DFT results

Compound	Case	Theory	Result
solid Fe(C7H7O2)2 (C7H7O2 has SMILES COC([O-])=C1C=CC=C1)	molecular crystal, space group C2/c, 4 formula units per primitive cell	rev-vdW-DF2	average iron–carbon bond length 2.037 angstrom; smallest intermolecular O–H separation 2.29 angstrom; shortest intermolecular C···C distance 3.34 angstrom; smallest intermolecular C–H separation 2.77 angstrom; smallest intermolecular Fe–O separation 4.37 angstrom
solid Fe(C11H16BO2)(C5H5) (C11H16BO2 has SMILES CC1(C)OB([c-]2cccc2)OC1(C)C)	molecular crystal, space group P21/c, 4 formula units per primitive cell	rev-vdW-DF2	average iron–carbon bond length 2.040 angstrom; smallest intermolecular O–H separation 2.37 angstrom; smallest intermolecular C–H separation 2.78 angstrom; shortest intermolecular H···H distance 2.25 angstrom